First-principles data

formula	symmetry	case	functional	work function Φ [eV]
Sr5Bi3	P63/mcm	(10-12) face	r2SCAN+rVV10	3.1
Ti4GeSi3	P21/m	(011) face	GGA-PBEsol	4.2
Nb6AuSb	Pm-3	(211) face	r²SCAN	3.9
NaZnGe	P21/c	(10-2) face	r²SCAN	2.9
TiNbOs	Cmcm	(111) face	r²SCAN	4.0
Gd3InSi	Cmmm	(110) face	r²SCAN	3.4
Pd5B	P21/c	(102) face	RPBE	4.9
ZrNi4In	F-43m	(110) face	r²SCAN	4.3
TiCrAs2	P-3m1	(01-12) face	r²SCAN	4.4
BaY2O2	I4/mmm	(105) face	r2SCAN+rVV10	2.7
Co4Al	I4/m	(231) face	r²SCAN	4.7
Hf2MnSi2	P4/mbm	(201) surface	r²SCAN	4.4
SrNi2Ir3	P6/mmm	(11-21) face, spin-unpolarized	r²SCAN	4.2
BaBiO3	Pm-3m	(110) face	r²SCAN	4.5
U2C2Se	P-3m1	(01-12) surface	r2SCAN+rVV10	3.8
ScZr5N4	C2/m	(401) face	r²SCAN	3.4
WCr2	I4/mmm	(110) face, spin-unpolarized	r²SCAN	4.9
Mn3Ga4	C2/m	(001) surface	r²SCAN	4.9
V3SiN	Cmcm	(130) surface	r2SCAN+rVV10	4.3
Th2Cu2Sn	P4/mbm	(111) face	r²SCAN	3.3
Sm2RhGe3	Fmmm	(111) surface	r²SCAN	3.6
Zr2CuGe2	C2/m	(112) face	r²SCAN	4.3
Sc2Co5GaB2	P4/mbm	(110) face, spin-unpolarized	GGA-PBEsol	4.1
Hf2Ag	I4/mcm	(001) surface	r2SCAN+rVV10	4.1